Computed values

YF3 in P63/mmc was studied in WC, where its hole effective mass (harmonic mean over directions) equals 2.333 m_0.
Within DFT-PBEsol, CsRb3Gd4S8 in R-3m is found to have a hole effective mass (harmonic mean over directions) of 0.492 m_0, a Voigt–Reuss–Hill shear modulus of 26.51 GPa, a VRH-averaged elastic modulus E of 66.34 GPa, a C11 of 84.10 GPa, a C12 of 23.65 GPa and a C13 of 26.03 GPa.
Within rVV10, C7H8N4S in P21 (at 1 GPa) is found to have a hole effective mass (harmonic mean over directions) of 2.980 m_0.
Cd2Be4Se3Te3 in P3m1 was studied in DFT (LDA), where its hole effective mass (harmonic mean over directions) equals 0.324 m_0.
BaSrZr2O6 in R3m was studied in DFT-r2SCAN (remark: doubtful), where its hole effective mass (harmonic mean over directions) equals 1.285 m_0.
Within HLE17, Al2Ga3N3As2 in C2 (+3% biaxial strain in the (001) plane) is found to have a hole effective mass (harmonic mean over directions) of 0.336 m_0.
Within rev-vdW-DF2, C26H10F4S4 in P21/c (at 0.5 GPa) (remark: doubtful) is found to have a hole effective mass (harmonic mean over directions) of 4.781 m_0.
Within DFT-r2SCAN, HgCdTe2 in R3m (on the lattice of PbCdTe2) is found to have a hole effective mass (harmonic mean over directions) of 0.208 m_0.
PbBi2O4 in C2/m was studied in DFT-PBEsol, where its hole effective mass (harmonic mean over directions) equals 0.598 m_0, its Voigt–Reuss–Hill shear modulus equals 22.27 GPa, its VRH-averaged elastic modulus E equals 56.00 GPa, its Hill-averaged Poisson ratio equals 0.258 and its longitudinal wave speed cL in a polycrystal equals 2.750 km/s.
Within DFT (LDA), Ba2SnI6 in R-3m (on the lattice of Sr2SnI6) (remark: doubtful) is found to have a hole effective mass (harmonic mean over directions) of 1.742 m_0.
Pb3ZrTi2O9 in P4/mmm (at 6 GPa) was studied in DFT-r2SCAN, where its hole effective mass (harmonic mean over directions) equals 0.445 m_0.
BaSrScBiO6 in R3 was studied in DFT-HSE06 (remark: doubtful), where its hole effective mass (harmonic mean over directions) equals 2.293 m_0.
P4SeO7 in P-1 was studied in rev-vdW-DF2 (remark: doubtful), where its hole effective mass (harmonic mean over directions) equals 2.166 m_0.
BSe in Fmm2 was studied in DFT (LDA), where its hole effective mass (harmonic mean over directions) equals 0.644 m_0.
Within EV93, Sr3Sc2O6 in I4/mmm (+2.25% shear strain between [100] and [001]) is found to have a hole effective mass (harmonic mean over directions) of 1.364 m_0.
Cd3ZnTe2Se2 in Cm (P1 order with 50% unlike pairs) was studied in DFT-PBEsol (remark: doubtful), where its hole effective mass (harmonic mean over directions) equals 0.137 m_0.
Within rev-vdW-DF2, GaB3N4 in Imm2 (at 2 GPa) (remark: doubtful) is found to have a hole effective mass (harmonic mean over directions) of 0.753 m_0.
AgGaGeSe4 in I-4 was studied in GAM, where its hole effective mass (harmonic mean over directions) equals 1.199 m_0.
C5H8O3S2 in P21/c (at 1 GPa) was studied in r2SCAN+D3(BJ), where its hole effective mass (harmonic mean over directions) equals 3.340 m_0.
Within GLLB-SC, WAlO4 in C2/m (+2.4% biaxial strain in the (001) plane, other dimensions held) (remark: doubtful) is found to have a hole effective mass (harmonic mean over directions) of 8.839 m_0.
C30H12S4 in P-1 was studied in r2SCAN+D3(BJ) (remark: doubtful), where its hole effective mass (harmonic mean over directions) equals 6.110 m_0.
beta-TeO2 in Pbca was studied in r2SCAN+D3(BJ), where its hole effective mass (harmonic mean over directions) equals 0.902 m_0.
RbF in Fm-3m (on the lattice of CsF) was studied in AM05 (remark: doubtful), where its hole effective mass (harmonic mean over directions) equals 3.485 m_0.
C6Al2Cl10N2S4 in P-1 (at 3 GPa) was studied in rVV10 (remark: doubtful), where its hole effective mass (harmonic mean over directions) equals 4.019 m_0.
SrTa2O6 in P-31m (+2.4% biaxial strain in the (10-10) plane) was studied in MS0 (remark: doubtful), where its hole effective mass (harmonic mean over directions) equals 5.136 m_0.
C4Br2F6Te in C2/c (at 6 GPa) was studied in rev-vdW-DF2, where its hole effective mass (harmonic mean over directions) equals 1.388 m_0.
C4H4Br2 in P-1 was studied in MS-PBEl, where its hole effective mass (harmonic mean over directions) equals 3.330 m_0.
Within DFT-PBEsol, LiAlSe2 in I-42d is found to have a hole effective mass (harmonic mean over directions) of 0.537 m_0.
Within DFT-PBEsol, Cd5SeTe4 in I-4 (+6.75% shear strain between [110] and [001]) is found to have a hole effective mass (harmonic mean over directions) of 0.149 m_0, a strain energy of 9.482 meV per atom and a τ of 1.364 GPa.
C3H9ClSi in P21/m (+3% biaxial strain in the (100) plane, other dimensions held) was studied in HSE06+D3 (remark: doubtful), where its hole effective mass (harmonic mean over directions) equals 2.547 m_0.
In8P7Sb in P-4m2 was studied in DFT (LDA) (remark: doubtful: the gap is so narrow that the bands may be inverted), where its hole effective mass (harmonic mean over directions) equals 0.060 m_0.
Cs2Rb2HgSb2 in R-3m (+2% biaxial strain in the (0001) plane, other dimensions held) was studied in PBEsol+D3, where its hole effective mass (harmonic mean over directions) equals 1.207 m_0.